cubic ScRu2Al [Fm-3m]; r2SCAN; magnetic moment 0.00 μB per atom
TaSbO4 [Pnna]; HSE06; magnetic moment 0.00 μB per atom
monoclinic RbIn5S8 [C2/m]; r2SCAN+rVV10; magnetic moment 0.00 μB per atom
AgIn3As2Se2 [P-4m2]; r2SCAN; magnetic moment 0.00 μB per atom
rhombohedral LaBiO3 [R3c]; HSE06; magnetic moment 0.00 μB per atom
rhombohedral Te4O9 [R-3]; HSE06+D3; magnetic moment 0.00 μB per atom
Ti4ZnBi2 [I4/mcm]; PBEsol; magnetic moment 0.00 μB per atom
monoclinic LiTi4N5 [C2/m]; r2SCAN; magnetic moment 0.00 μB per atom